DFT results

formula  case  method  remark  result
clean Cu(111) surface  reaction [C5H7O2]* + HfCp2Cl2 → Cl* + [C5H7O2]Hf(C5H5)2Cl* (HfCp2Cl2 = dichlorobis(cyclopentadienyl)hafnium) at a full inhibitor layer of acetylacetone (enol) (bound by Hacac → C5H7O2* + ½ H2; 2.7 per nm²), lateral cell area 1.48 nm², under 10 Pa of gas  transition-state theory on r2SCAN+rVV10  not checked against measurements; a higher saddle may lie on the way; a product has no bond to the surface, and might desorb; an unconfirmed saddle; with estimated vibrations  log k<sub>b</sub> (base 10, backward reaction, s⁻¹) at 250 °C -0.9
amorphous SiO<sub>2</sub> with 4.1 OH per 100 Å² of surface  reaction O-H* + SiMe2Cl2 → O-SiMe2Cl* + HCl (SiMe2Cl2 = dichlorodimethylsilane), lateral cell area 1.45 nm², under 10 Pa of gas  transition-state theory on rev-vdW-DF2//r2SCAN+rVV10  this method missed its lab check on sticking probabilities; one patch of a glass that a learned potential made; the reference surface relaxed to a lower form; the slab has a lower form  log k<sub>b</sub> (base 10, backward reaction, s⁻¹) at 250 °C 2.4; log10 γ (γ = reaction probability per collision) at 250 °C -8.8
bare W(110)  reaction Hf(NMe2)4 → C8H23HfN4* + H* (by C-H scission; Hf(NMe2)4 = tetrakis(dimethylamido)hafnium) at a full inhibitor layer of trimethoxy(phenyl)silane (bound by SiPh(OMe)3 → SiC9H13O3* + ½ H2; 1.3 per nm²), 1.48 nm² cell, gas at 10 Pa  transition-state theory on rev-vdW-DF2//r2SCAN+rVV10  not checked against measurements; other bonds change too; with estimated vibrations  log k<sub>b</sub> (base 10, backward reaction, s⁻¹) at 250 °C 0.0
clean Ru(0001) surface  reaction HfCl4 → HfCl3* + Cl* at a full inhibitor layer of thiophene (bound by thiophene → C4H4S*; 2.5 per nm²), less one molecule per cell,, lateral cell area 1.57 nm², under 10 Pa of gas  transition-state theory on optB88-vdW//r2SCAN+rVV10  not checked against measurements; an unconfirmed saddle; with estimated vibrations  log k<sub>b</sub> (base 10, backward reaction, s⁻¹) at 250 °C 11.5; log10 γ (γ = reaction probability per collision) at 250 °C 0.0
bare TiN(100)  reaction APTES → Si(OEt)2(C3H8N)* + OEt* (APTES = (3-aminopropyl)triethoxysilane), 1.16 nm² cell, gas at 10 Pa  transition-state theory on rev-vdW-DF2//r2SCAN+rVV10  this method missed its lab check on sticking probabilities; crowded by its periodic images; the product is barely a minimum  log k<sub>b</sub> (base 10, backward reaction, s⁻¹) at 250 °C 12.0
Cu2O(100) with 5.6 bridging OH per nm² (a model of copper's native oxide)  reaction O-H* + MoF6 → O-MoF5* + HF, 1.43 nm² cell, gas at 10 Pa  transition-state theory on optB88-vdW//r2SCAN+rVV10  r2SCAN+rVV10 missed its lab check on sticking probabilities; a spin crossing wasn't calculated  log k<sub>b</sub> (base 10, backward reaction, s⁻¹) at 250 °C 1.7; log10 γ (γ = reaction probability per collision) at 250 °C 0.0
clean Mo(110) surface  reaction C2H3O* → CH3* + CO* at a full inhibitor layer of acetic acid (bound by AcOH → C2H3O* + O* + ½ H2; 3.9 per nm²), cell footprint 1.54 nm²  transition-state theory on optB88-vdW//r2SCAN+rVV10  r2SCAN+rVV10 missed its lab check on layers' densities and losses; the products may lie far above their lowest places  log k<sub>b</sub> (base 10, backward reaction, s⁻¹) at 250 °C 9.8
amorphous HfO<sub>2</sub> with 6.7 OH per 100 Å² of surface  reaction O-H* + Hf(NMe2)4 → O-Hf(NMe2)3* + HNMe2 (Hf(NMe2)4 = tetrakis(dimethylamido)hafnium) at a full inhibitor layer of trichloro(propyl)silane (bound by Si(nPr)Cl3 + H* → SiC3H7Cl2* + HCl; 2.5 per nm²), lateral cell area 1.19 nm², under 10 Pa of gas  transition-state theory on r2SCAN+rVV10  not checked against measurements; a higher saddle may lie on the way; a surface atom is drawn up, over an unknown barrier; an unconfirmed saddle; one patch of a glass that a learned potential made; other bonds change too; with estimated vibrations  log k<sub>b</sub> (base 10, backward reaction, s⁻¹) at 250 °C -1.9
β-phase Si<sub>3</sub>N<sub>4</sub>(0001) covered by 6.0 OH and 6.0 NH per nm²  reaction O-H* + HfCl4 → O-HfCl3* + HCl, lateral cell area 1.50 nm², under 10 Pa of gas  transition-state theory on HSE06-D3(BJ)//r2SCAN+rVV10  r2SCAN+rVV10 missed its lab check on sticking probabilities; a lower path may exist; the slab has a lower form  log k<sub>b</sub> (base 10, backward reaction, s⁻¹) at 250 °C 8.2; log10 γ (γ = reaction probability per collision) at 250 °C -5.8
amorphous Al<sub>2</sub>O<sub>3</sub> with 7.2 OH per 100 Å² of surface  reaction [C4H9O3P]H* + MoOCl4 → [C4H9O3P]MoOCl3* + HCl at a full inhibitor layer of butylphosphonic acid (bound by BuPO3H2 + OH* → PC4H10O3* + H2O; 5.4 per nm²), less one molecule per cell,, lateral cell area 1.11 nm², under 10 Pa of gas  transition-state theory on HSE06-D3(BJ)//r2SCAN+rVV10  not checked against measurements; a chelated product may be lower; one patch of a glass that a learned potential made; the reference layer relaxed to a lower form; the slab has a lower form; with estimated vibrations  log k<sub>b</sub> (base 10, backward reaction, s⁻¹) at 400 °C 6.1